Computed values

Within GGA-PBEsol, Ta_Nb in a sheet of NbTe₃ (1-in-8 replacement) is found to have a work function φ of 4.80 eV.
Y₃Sc₂ (11-20) (R-3m) (film thickness 6.8 Å) was studied in rMS-RPBEl, where its work function φ equals 2.94 eV.
Within r²SCAN, N_O in a sheet of OsTlOCl₄ (1-in-4 replacement) is found to have a work function φ of 6.67 eV.
Within r²SCAN, ScHf₄Zn₅ (110) (P4/mmm) (film thickness 9.2 Å) is found to have a work function φ of 4.20 eV.
Within rMS-RPBEl, BaAu (100) (Pnma) (film thickness 4.1 Å) is found to have a work function φ of 1.73 eV.
The (110) surface of LaNi2GeSb (P4/nmm) (8.6 Å film) was studied in HSE06, where its work function φ equals 4.12 eV.
Within rVV10, a 2D sheet of WOF₃ (Cmcm) (1-layer) is found to have a work function φ of 5.83 eV.
Within HISS, the (0001) surface of Zr3NO (R-3) (10.4 Å film) is found to have a work function φ of 4.26 eV.
Within AM05, the (010) surface of Ni5Si (Cmmm) (20.4 Å film) is found to have a work function φ of 4.59 eV.
The (100) surface of La3Ni7Cu2 (C2/m) (4.1 Å film) was studied in HSE06 (remark: doubtful), where its work function φ equals 3.31 eV.
Within optB88-vdW, CaIrNiP₂ (100) (I-4m2) (film thickness 5.9 Å) is found to have a work function φ of 3.89 eV.
Within r²SCAN, Hf₃NbC₂Si₂ (11-20) (P3m1) (film thickness 4.8 Å) is found to have a work function φ of 3.34 eV.
A 2D sheet of ScGeTe₄ (Cmc2₁) (2L) was studied in LDA, where its work function φ equals 5.09 eV.
Within vdW-DF3-opt1, Ba₂Sr₃Ca₄ (100) (C2/m) (film thickness 8.3 Å) is found to have a work function φ of 2.69 eV.
Within AM05, a (010) film of Y2Ni2Sn (about 11 Å thick, with Pd for the outermost Ni) is found to have a work function φ of 3.47 eV.
The (10-10) surface of In2GaAs2Sb (P-3m1) (3.4 Å film) was studied in r²SCAN, where its work function φ equals 4.46 eV.
Fe₂Co₃Ni₄ (100) (C2/m) (film thickness 10.0 Å) was studied in GGA-PBEsol, where its work function φ equals 4.56 eV.
A 2D sheet of VSn₄Se₁₀ (C2/m) (1-layer) was studied in rVV10, where its work function φ equals 5.79 eV.
A (11-20)-oriented slab of Ta₃TiC₄ (≈8-Å-thick layer, film plane {110} in the underlying cubic frame, outermost Ta exchanged for W) was studied in GGA-PBEsol, where its work function φ equals 4.54 eV.
The (100) surface of TaPt (Pmma) (11.5 Å film) was studied in r2SCAN+rVV10, where its work function φ equals 5.02 eV.
Within GGA-PBEsol, HfZrZn₄ (100) (Immm) (film thickness 6.4 Å) is found to have a work function φ of 4.49 eV.
The (111) surface of Mn3Ir (Pm-3m) (8.2 Å film) was studied in GGA-PBEsol (remark: doubtful), where its work function φ equals 5.16 eV.
FePd₆Zn₅ (100) (C2/m) (film thickness 6.5 Å) was studied in r2SCAN+rVV10, where its work function φ equals 4.76 eV.
SrAu₂AgGe (010) (Imm2) (film thickness 9.0 Å) was studied in AM05, where its work function φ equals 3.35 eV.